{"formula": "1L NbOClI (NbOI2 prototype) with alternating Cl and I bridges and Cl-bridged metal dimers", "case": "in a form with the cell's two metals shifted opposite ways, on the polar form's lattice", "xc": "r2SCAN+rVV10", "remark": "not checked against measurements", "total energy with respect to the polar structure [meV per 8-atom cell]": 4.9}
{"formula": "monolayer TiOI2 in the NbOI2 structure", "case": "in a form with no polar shift, on the polar form's lattice", "xc": "r2SCAN meta-GGA", "remark": "not checked against measurements", "total energy with respect to the polar structure [meV per 8-atom cell]": 266.37}
{"formula": "an NbOI2-type monolayer of TaOClI (Cl and I on alternate bridges, with the metals paired across Cl)", "case": "in a form with the metals paired across the other halogen, from a polar start, on its own relaxed lattice", "xc": "r2SCAN meta-GGA", "remark": "not checked against measurements; it has no polar well", "total energy with respect to the polar structure [meV per 8-atom cell]": 11.22}
{"formula": "1L NbOFCl (NbOI2 prototype) with alternating Cl and F bridges and Cl-bridged metal dimers", "case": "in a form with the metals paired across the other halogen, from a polar start, on its own relaxed lattice", "xc": "DFT (PBEsol)", "remark": "not checked against measurements", "total energy with respect to the polar structure [meV per 8-atom cell]": 542.25}
{"formula": "1L TaOFCl (NbOI2 prototype) with alternating Cl and F bridges and Cl-bridged metal dimers", "case": "in a form with no polar shift, on the polar form's lattice", "xc": "r2SCAN meta-GGA", "remark": "not checked against measurements; it has no polar well", "total energy with respect to the polar structure [meV per 8-atom cell]": 0.0}